rhombohedral Ti2AgAl3 intermetallic (R-3m) / PBEsol / compression modulus: 122 GPa
NaKSeS (P3m1) / PBEsol / formation energy: -0.81 eV atom⁻¹
tetragonal Ru3CuAl4 intermetallic (P4/mmm) / PBEsol / electron-phonon resistivity at 300 K: 10.2 μΩ·cm
trigonal B4NP2Sb (P3m1) / LDA / D(E) averaged from about 0.2 eV below to about 0.2 eV above E_F: 0.117 states/eV per atom